Computed values

Stillinger-Weber (force field) gives Cd3ZnSe4 [R3m] (at 2 GPa) (remark: without LO-TO splitting) an ω_max(Γ) of 322 cm-1.
r2SCAN meta-GGA gives In7P2As3Sb2 [R3m] (-0.75% uniaxial strain along [1-100]) (remark: without LO-TO splitting) an ω_max(Γ) of 315 cm-1.
DFT (PBEsol) predicts that AgBiO2 [P21/m] (remark: without LO-TO splitting) has an ω_max(Γ) of 563 cm-1.
DFT (PBEsol) predicts that AlGeTe2 [R-3m] (on the lattice of InGeTe2) (remark: without LO-TO splitting) has an ω_max(Γ) of 206 cm-1.
PET-OMat-S (machine-learned potential) predicts that InAl4Sb4As [R3m] (remark: without LO-TO splitting) has an ω_max(Γ) of 344 cm-1.
MACE-MPA-0 (machine-learned potential) gives NiRh2 [Immm] (remark: without LO-TO splitting) an ω_max(Γ) of 189 cm-1.
PET-OMat-S (machine-learned potential) gives CdSnZn2Te4 [I-4] (+0.75% uniaxial strain along [001]) (remark: without LO-TO splitting) an ω_max(Γ) of 159 cm-1.
rigid-ion Morse (force field) gives Ba2ZnO3 [Cmc21] (remark: doubtful; without LO-TO splitting) an ω_max(Γ) of 783 cm-1.